DFT results

| Crystal | Space group | Case | Method | Result | experiment |
|---|---|---|---|---|---|
| body-centered cubic barium metal | - | external pressure of 1.5 GPa | PBEsol | lattice constant a 4.673 Å; density 4.468 g/cm³; mean distance to the nearest neighbour 4.047 Å; shortest distance from Ba to its first shell of neighbours 4.047 Å; longest distance from Ba to its first shell of neighbours 4.047 Å; change in volume -12.08 % | Ba (bcc, Im-3m) at ambient pressure: a = 5.015 Å, density = 3594 kg/m³ |
| K$_{4}$CdAs$_{2}$ | R$\bar{3}$m | - | PBEsol | calculated band gap 0.66 eV | - |